DFT results

Th2MnN4 (space group I4/mmm, no. 139) / r2SCAN / theoretical bandgap energy: 0.15 eV
Pt4TaZr (space group C2/m, no. 12) / r2SCAN / Ta–Pt nearest-neighbor distance: 2.74 Å / Zr–Pt nearest-neighbor distance: 2.83 Å
AgNiF3 (space group R-3) / r2SCAN+U / electric field gradient V_zz at Ag: -2.93 ×10²¹ V/m² / silver electric field gradient (EFG) asymmetry parameter: 0.00 / electric field gradient V_zz at Ni: 0.48 ×10²¹ V/m² / nickel electric field gradient (EFG) asymmetry parameter: 0.00 / modulus of the nickel nuclear quadrupole coupling e²Qq/h: 1.89 MHz / highest Ni NQR frequency: 0.943 MHz
Pt4RhLa (space group Cmmm, no. 65) / r2SCAN / heat of formation: -0.76 eV/atom
C13H8ClNO3 (space group P-1, no. 2) / r2SCAN+rVV10 / electric field gradient V_zz at N: -1.90 ×10²¹ V/m² / nitrogen electric field gradient (EFG) asymmetry parameter: 0.22 / modulus of the nitrogen nuclear quadrupole coupling e²Qq/h: 0.939 MHz / highest N NQR frequency: 0.756 MHz / electric field gradient V_zz at Cl: 35.9 ×10²¹ V/m² / chlorine electric field gradient (EFG) asymmetry parameter: 0.10
MgCa12Ba3 (space group P4/mmm, no. 123) / r2SCAN / bulk modulus B_0: 15 GPa
Sc4AsSeS2 (space group P2/m, no. 10) / r2SCAN (remark: metallic, and in good metals electrons carry most of the heat) / Pugh's ratio B/G: 1.62 / longitudinal speed of sound: 6.35 km s⁻¹ / v_t: 3.70 km s⁻¹ / average sound speed v_avg: 4.10 km s⁻¹ / θ_D: 457 K / minimum lattice contribution to the thermal conductivity: 1.1 W/(m K)
Sn2Pd4Ti3 (space group P-3m1, no. 164) / r2SCAN / average interband dielectric loss factor ε″ over the 800–2500 nm band: 32
ZnNi12Hf3 (space group P4/mmm, no. 123) / r2SCAN / total spin magnetic moment with spin-orbit coupling: 1.18 μB per formula unit
MnPt6Ga (space group P4/mmm) / r2SCAN / Mn local moment: 4.09 μB
Nb6RuAu (space group Pm-3) / r2SCAN (remark: metallic, and in good metals electrons carry most of the heat) / Wiedemann–Franz estimate of κ_e at T = 300 K: 13 W/(m K) / Pugh's ratio B/G: 2.38 / longitudinal speed of sound: 5.64 km s⁻¹ / v_t: 2.93 km s⁻¹ / average sound speed v_avg: 3.28 km s⁻¹ / θ_D: 377 K / minimum lattice contribution to the thermal conductivity: 0.95 W/(m K)
GdNiSn (space group Pnma) / r2SCAN / average interband dielectric loss factor ε″ over the 800–2500 nm band: 22
PaAgTl2Te4 (space group P2/m, no. 10) / r2SCAN+rVV10 / volume: 32.5 Å³ per atom
K2InTe2 (space group Cmc21) / r2SCAN+rVV10 / n(K 3p) per atom summed over filled states: 6.0 / normalized first moment of the occupied K 3p projected density of states about E_F: -15.14 eV / n(In 5s) per atom summed over filled states: 1.5 / normalized first moment of the occupied In 5s projected density of states about E_F: -5.13 eV / n(In 5p) per atom summed over filled states: 1.7 / n(Te 5s) per atom summed over filled states: 1.8
Sr2Ca6Mn7TiO24 (space group P1) / r2SCAN+U / effective density of states at the valence band edge at 300 K: 2.1e+20 per cm³ / energy separation to the next valence band of the same spin: 0.01 eV / energy distance to the opposite-spin VBM: 0.04 eV
Pt2Sc6S (space group P21/c, no. 14) / r2SCAN / N_3d(E_F) of Sc in states/(eV·Sc atom): 0.97 / N_5d(E_F) of Pt in states/(eV·Pt atom): 0.14 / N_3p(E_F) of S in states/(eV·S atom): 0.042
NiCa2Ge2 (space group C2/m, no. 12) / r2SCAN / average interband dielectric loss factor ε″ over the 800–2500 nm band: 15
vanadium(II) phosphate (V3(PO4)2) (space group P21/c, no. 14) / r2SCAN+U / Pugh's ratio B/G: 2.17 / longitudinal speed of sound: 5.60 km s⁻¹ / v_t: 2.99 km s⁻¹ / average sound speed v_avg: 3.34 km s⁻¹ / θ_D: 425 K / minimum lattice contribution to the thermal conductivity: 1.2 W/(m K)
FeIBr (space group P-1, no. 2) / r2SCAN+U+rVV10 / Bader volume averaged over Fe sites: 14.8 Å³ / Bader volume averaged over I sites: 46.6 Å³ / Bader volume averaged over Br sites: 37.9 Å³
Ag3MgCa2 (space group P-3m1, no. 164) / r2SCAN / Drude plasma frequency: 4.75 eV / Fermi velocity v_F (rms): 6.23 ×10⁵ m/s / electrical resistivity times electron MFP: 14.9 ×10⁻¹⁶ Ω m² / ω_p,min: 4.64 eV / largest principal plasma frequency: 4.80 eV / resistivity scaling figure of merit ρλ for the best axis: 14.3 ×10⁻¹⁶ Ω m²
Rh2FeMgC (space group P4/mmm, no. 123) / r2SCAN / heat of formation: -0.18 eV/atom
KY2CuBr8 (space group P-1) / r2SCAN+rVV10 / in-plane electron mass: 1.0 m_0 / conduction-band density-of-states effective mass: 5.2 m_0 / N_C (300 K): 2.9e+20 per cm³ / energy distance from the lowest conduction band to the next: 0.45 eV / effective mass of holes: 11 m_0 / hole effective mass parallel to the layers: 13 m_0
silver nitrite (AgNO2) (space group C2, no. 5) / r2SCAN+rVV10 shifted to the HSE06 gap / direct-transition absorption onset at α = 1 × 10⁴ cm⁻¹: 3.32 eV / theoretical energy difference ΔE (absorption onset minus band gap): 0.57 eV / direct-transition absorption onset at α = 10 × 10⁴ cm⁻¹: 3.46 eV / absorption coefficient at 589 nm from direct transitions: 0.00 per μm / maximum theoretical PV efficiency for a 0.5-micrometer-thick absorber (direct absorption only): 1.7 %
Tl5NaI6 (space group C2/m, no. 12) / r2SCAN + SOC / spin-orbit-induced spin splitting in the valence band: 0.00 meV / valence-band spin-splitting coefficient α: 0.00 eV Å / conduction-band spin splitting: 0.00 meV / SOC-induced spin-splitting parameter α (conduction band): 0.00 eV Å